DFT results

Crystal  Case  Method  Remark  Gallium 2p core-level binding energy minus its mean value in the film without defects [eV]
a-InGaZnO4 (cooling rate 270 K/ps)  Ga atom (neighbours O at 1.81, 1.82, 1.84 and 1.93 Å; nearest metal Ga at 2.90 Å; 2.45 Å from the defect) at interstitial H (charge +1; as a hydroxyl; nearest metals Ga at 2.5 Å, Zn at 2.5 Å, Ga at 2.7 Å, Ga at 3.4 Å and In at 3.4 Å)  LAK ΔSCF on r2SCAN geometries  not checked against measurements; a learned potential made the glass; without the cell's charged background, about 0.2 eV higher per unit of positive charge  0.56